Simulation summary

| formula | symmetry | system | functional | electrical resistivity at 300 K [uOhm cm] |
|---|---|---|---|---|
| Sc2ZnSb | Amm2 | - | r2SCAN | 37.8 |
| VMoN | Imma | on the lattice of TiMoN | r2SCAN | 59.5 |
| intermetallic TaTi4Al5 | No. 123 | - | r2SCAN | 19.2 |
| intermetallic HfVGa | No. 74 | - | PBEsol | 68.3 |
| Nb5CN4 | No. 187 | - | PBEsol | 20.6 |
| intermetallic VMo | No. 74 | on the lattice of NbMo | r2SCAN | 17.8 |
| ZrTaAg | P4/nmm | - | PBEsol | 27.1 |
| intermetallic PdZn7 | No. 225 | - | PBEsol | 5.5 |